First-principles data

At the HSE06-D3(BJ)//r²SCAN+rVV10 level, the reaction Y(NMe2)* + F* + HNMe2(g) → Y(NMe2)2* + HF(g) at a top Y atom (originally bonded to 8 F) on YF3(010) (simulation cell with a 1.66 nm² cross-section parallel to the surface) (remark: not checked against measurements; a state may be metastable) shows a ΔE_uptake of the ligand of 1.46 eV.

At the DFT (r2SCAN) level, Mo on Hf's site in monoclinic HfO2 (P21/c) (net spin 2 μB at charge 0 and 3 μB at charge -1) (remark: such barriers missed their lab check, and real ones can be far lower) shows a classical activation energy for electron capture at charge 0, from the CC diagram of 0.00 eV and a Marcus-theory energy barrier to electron capture, initial charge 0 of 0.00 eV.

According to DD-r²SCAN, the v_O–v_Si complex in α-quartz SiO2 (total magnetic moment 0 μB for q = +2 and 1 μB for q = +1, metastable configuration at q = +2) (remark: a lower electronic state was found; it has rearranged away from the named sites; one charge is never the lowest (negative U); an unsure charge correction) has an offset ΔQ of the potential energy curve minima for charge states +2 and +1 of 19.31 amu^½ Å and a maximum atomic displacement between charge states +2 and +1 of 1.38 Å.

At the DFT (r2SCAN) level, an O atom (bonded to 3 In and 1 Ga; 2.74 Å from the defect) at an O vacancy holding one H (charge +1; as H on metal; the missing O was bonded to 2 In and 1 Ga; nearest metals Ga at 1.9 Å, In at 2.1 Å, In at 2.5 Å, Ga at 3.5 Å and In at 3.5 Å) in amorphous InGaZnO4 (cooled at 270 K/ps) (remark: not checked against measurements; a learned potential made the glass; without the cell's charged background, about 0.2 eV higher per unit of positive charge; with the core hole its sign may differ) shows an initial-state O 1s core-level binding energy shift relative to the O average in the defect-free film of 0.24 eV and an initial-state ΔBE(O 1s) vs. the same atom without the defect of 0.26 eV.

According to hybrid DFT (HSE06), O-site N in amorphous In-Ga mixed oxide ([In]:[Ga] = 1:2) (site: O, original bonds: O–Ga 1.87 Å, O–Ga 1.88 Å, O–Ga 2.04 Å) (remark: a learned potential made the glass; not checked against measurements, and a related check on crystals missed; one site in one model) has a transition level ε(+1/-1) measured from the VBM of 2.12 eV.

At the r²SCAN+rVV10//rev-vdW-DF2 level, TiO (P-62m) (remark: not checked against measurements) shows a formation energy from the elements of -2.88 eV atom⁻¹. Measurements on TiO (phase not stated) find a formation enthalpy of -2.812 eV/atom (298.15 K).

According to RPBE//r²SCAN+rVV10, the reaction Sr(Me2amd)2* → Sr vacancy + Sr(Me2amd)2(g) (Me2amd = N,N'-dimethylacetamidinate) at a top Sr atom (originally bonded to 7 F) on SrF2(111) (simulation cell with a 1.29 nm² cross-section parallel to the surface) (remark: not checked against measurements) has an E_des(etch product) of 2.02 eV.

At the B2GP-PLYP-D3(BJ)//ωB97X-D3(BJ) level, the gas-phase dissociative electron attachment e⁻ + Zn(iBu) → Zn + iBu⁻ (remark: not checked against measurements) shows a thermochemical onset at 0 K of 0.54 eV.

According to hybrid DFT (HSE06), Ti substituting for Hf in a Ti3AlC(001)/monoclinic HfO2(001)/Ti3AlC(001) stack (site 3.0 Å from the electrode's outer plane (interface 1), 6 O neighbours, 7.5×10¹³ /cm²) (remark: one site in one model; includes a false magnetism of the electrode) has an electron transfer to the electrode from the defect (QTAIM/Bader), number of electrons of -0.21 and a net atomic charge of Ti from Bader analysis of 2.01 e.

According to DFT (LDA), Ce-doped rutile TiO2 (1 Ce replacing Ti in 8 formula units) (stress-free, space group P1, the ideal rutile cell's axes a ≤ b) (remark: the same calculation in r2SCAN+rVV10 missed its lab check; functionals disagree on how polar it is; the cell is polar, so this may be a frozen ferroelectric's response; undoped rutile TiO2 comes out much too soft) has a frequency of the soft mode polarized along a of 23 cm^-1, a soft phonon frequency for polarization along b of 32 cm^-1, a soft TO mode frequency for E ∥ c of 32 cm^-1, a fraction of the a-axis ionic permittivity due to the soft mode of 0.14, a soft-mode share of the b-axis lattice permittivity of 0.68 and a c-axis soft-mode contribution normalized to the c-axis ionic dielectric constant of 0.29.

At the r²SCAN+rVV10 level, B-doped layered hexagonal Al0.67Sc0.33N (16.7% of cation sites, layers held flat) (on a wurtzite-phase (0001) template at +2% epitaxial strain, single quasirandom Al24Sc16B8N48 supercell) (remark: not checked against measurements) shows a lattice constant a of 3.282 Å and a c of 4.627 Å.

At the harmonic transition-state theory on rev-vdW-DF2 level, Ir(CH2CHCH2)2* + H* → Ir(CH2CHCH2)* + CH3CHCH2* on Ir(111) (remark: this method missed its lab check on barriers; the barrier may be far too high, as the path may not begin at the reactant's lowest pose) shows a log10 of the forward rate coefficient in s⁻¹ per surface site at 200 °C, for unit coverages of the reactants of 0.3, a log10 of the forward rate coefficient in s⁻¹ per surface site at 300 °C, for unit coverages of the reactants of 2.5, a log10 of the forward rate coefficient in s⁻¹ per surface site at 400 °C, for unit coverages of the reactants of 4.1 and a common logarithm of the rate constant of the back reaction in s⁻¹ per site, at 300 °C and unit coverages of 4.1.

According to binary-encounter-Bethe (BEB) theory on Hartree-Fock orbitals with an ωB97M-V threshold, gaseous TaH2F2 (name: difluorodihydridotantalum) (remark: not checked against measurements; Hartree-Fock's electronic state may differ from DFT's) has a Maxwell-averaged electron ionisation rate coefficient ⟨σv⟩ at T_e = 2 eV of 1.9e-16 m³/s, a Maxwell-averaged electron ionisation rate coefficient ⟨σv⟩ at T_e = 3 eV of 1.3e-15 m³/s, a Maxwell-averaged electron ionisation rate coefficient ⟨σv⟩ at T_e = 5 eV of 8.3e-15 m³/s and a Maxwell-averaged electron ionisation rate coefficient ⟨σv⟩ at T_e = 10 eV of 4.4e-14 m³/s.

According to B2GP-PLYP-D3(BJ)//ωB97X-D3(BJ), the gas-phase dissociative ionization e⁻ + Mo(O)Me → MoMe + O⁺ + 2 e⁻ (remark: not checked against measurements) has a thermochemical onset at 0 K of 19.88 eV.

At the hybrid DFT (HSE06) level, C_i in a stack of amorphous Al2O3 between Mo(110) electrodes at 6.2 excess O per square nanometre (at an areal concentration of 8.9 × 10¹³ cm⁻² in the electrode's outer atomic plane at interface 1) (remark: one site in one model; only its sign was checked against measurements) shows a Δφ_bn (positive if EWF rises) of 0.19 eV.

At the transition-state theory on rev-vdW-DF2//r²SCAN+rVV10 level, the reaction [C4H9S]* + Ru(EtCp)(dmpd) → dmpd* + [C4H9S]Ru(EtCp) (Ru(EtCp)(dmpd) = (2,4-dimethylpentadienyl)(ethylcyclopentadienyl)ruthenium) at a full inhibitor layer of butanethiol (bound by BuSH → C4H9S* + ½ H2; 5.6 per nm²), less one molecule per cell, on clean TiN(100) surface (10 Pa gas pressure, 1.78 nm² cell) (remark: not checked against measurements; from a constrained structure, not a true saddle; its electronic state is in doubt; the final products' energy is unknown; the reference layer relaxed to a lower form; with estimated vibrations) shows a log10(net TOF / s⁻¹) at 150 °C, without competing reactions of -68.1, a log10(net TOF / s⁻¹) at 250 °C, without competing reactions of -55.4 and a log10(net TOF / s⁻¹) at 350 °C, without competing reactions of -46.7.